Calculated properties

compound, space group, case, theory, remark, result
ZnTa2O6, Imm2, "N_O defect (site 2 of 3), on 1 of 24 sublattice sites", DFT (PBEsol), -, cell spin magnetic moment 1 μB; largest local magnetic moment (spin contribution) 0.582 μB
CoAs2O6, P-31m, -, DFT (r2SCAN), not the ground state, net spin moment 0.33 μ_B/atom
Nb2WMoSi8, Cmm2, "H_i⁰ defect, 36-atom cell, chemical potentials of the pure elements", PET-MAD-S 1.6 (machine-learned potential), -, E_form 0.50 eV
CrZn6, I4/mmm, "Cd_Zn defect (site 1 of 2), on 1 of 24 sublattice sites", DFT (PBEsol), -, density of states within about 0.4 eV of the Fermi energy 0.451 states/eV per atom; spin polarisation in the vicinity of the Fermi level -9.69 %; cell spin magnetic moment 0.732 μB; largest local magnetic moment (spin contribution) 1.695 μB
CuHgInTe3, Cm, "neutral Cu interstitial, 36-atom cell, from the pure elements", DFT (r2SCAN), doubtful, E_form 1.18 eV
Pd3AgO6, Cmmm, -, MACE-MPA-0 (machine-learned potential), -, bulk modulus B 146 GPa
TiTaC2, P4mm, "Zr substituting for Ta (site 3 of 3), 1 in 12", DFT (r2SCAN), -, density of states within about 0.4 eV of the Fermi energy 0.268 states/eV per atom
(001)-oriented Nb2WMo6 surface, C2/m, 9.8 Å slab, hybrid DFT (HSE06), -, density of states within about 0.2 eV of the Fermi energy 0.634 states/eV per atom